| compound | system | method | remark | desorption energy of the etch product [eV] |
|---|---|---|---|---|
| fluorinated (-111)-oriented slab of monoclinic HfO2 with 18.3 × 10¹⁴ fluorine atoms per cm² | reaction Hf(hfac)* + 3 F* → Hf vacancy + HfF3(hfac)(g) at a top Hf atom (originally bonded to 6 F; already out on the surface, 6.3 Å from its lattice site), in a rebuilt form of the surface, 1.31 nm² cell | r2SCAN+rVV10 | not checked against measurements; the surface has many rebuilt forms, and lower ones may exist; the surface is metastable, as it has a lower form | 2.98 |